Simulation summary

CH3CH2OH* → CH3CH2O* + H* step on the (0001) facet of Ru precovered with 1.3 DMPD per nm², 1.59 nm² cell, dmpd: 2,4-dimethylpentadienyl
functional: harmonic transition-state theory on RPBE//rev-vdW-DF2
remark: any barrier to entering the layer is left out
decadic logarithm of the reactive sticking coefficient at 300 °C in the absence of blocking by the layer: -9.7

dissociation of adsorbed (CH3)3CNH2 into adsorbed (CH3)3CNH and H on I-precovered Mo(110) (5.3 I atoms per nm²), 1.12 nm² of surface per periodic cell
functional: harmonic transition-state theory on rev-vdW-DF2
remark: this method missed its lab check on clean surfaces' barriers; the layer rearranges into a higher form than its reference, and a lower one may exist; any barrier to entering the layer is left out; may be too fast, as any rise to the separated fragments isn't counted
decadic logarithm of the reactive sticking coefficient at 300 °C in the absence of blocking by the layer: -6.1